{"compound": "(001)-oriented fcc Pd surface", "system": "3.9 Å film", "method": "PBE", "mean density of states in a window of roughly ±0.2 eV centred on E_F [states/eV per atom]": 2.179}
{"compound": "TiO2(B)", "space_group": "C2/m, monoclinic", "system": "(100) face, 17.6 Å film", "method": "LDA+U", "remark": "doubtful: it includes the strain energy of another functional's geometry", "γ_surf [J/m^2]": 1.12, "measured": "TiO2 (rutile, P42/mnm): mean surface energy = 2.2 J/m² (surface enthalpy)"}